Calculated properties

In experiments on FeCo (ordered CsCl type, Pm-3m), the ordered moment is 3.05 μB (for Fe, approximate). According to DFT-PBE, FeCo [Cmmm, No. 65] has a density of states within about 0.2 eV of the Fermi level of 0.811 states/eV per atom, a mean Fermi velocity of 3.825 10⁵ m/s, a spin polarisation near the Fermi level of -63.37 % and a largest spin moment on one atom of 2.588 μB. At the DFT-PBEsol level, a (111)-oriented surface of L12 Al3Hf [Pm-3m, No. 221] (16.4 Å slab) shows a density of states within about 0.2 eV of the Fermi level of 0.392 states/eV per atom. At the optB88-vdW level, a (100)-oriented surface of ReMo4 [C2/m, No. 12] (12.7 Å slab) shows a density of states within about 0.2 eV of the Fermi level of 0.842 states/eV per atom. At the DFT-PBE level, the (101) surface of CuO [P42/mmc] (5.1 Å film) shows a density of states within about 0.2 eV of the Fermi level of 0.710 states/eV per atom. At the DFT-PBEsol level, a film with its surfaces parallel to the (11-20) planes of InScN2 (film thickness ~8 Å, {110}-oriented with respect to the parent cubic axes, As in place of the outermost N) shows a density of states within about 0.2 eV of the Fermi level of 0.368 states/eV per atom. At the DFT-PBE level, a (11-20)-oriented surface of VTiHfN3 [P3m1, No. 156] (6.1 Å slab) (remark: doubtful) shows a density of states within about 0.2 eV of the Fermi level of 0.539 states/eV per atom. At the DFT-PBE level, MoNb [Cmmm, No. 65] shows a density of states within about 0.2 eV of the Fermi level of 0.607 states/eV per atom and a mean Fermi velocity of 7.885 10⁵ m/s. According to DFT (LDA), a (10-10)-oriented surface of PbGaY [P-62m, No. 189] (6.6 Å slab) (remark: doubtful) has a density of states within about 0.2 eV of the Fermi level of 0.631 states/eV per atom.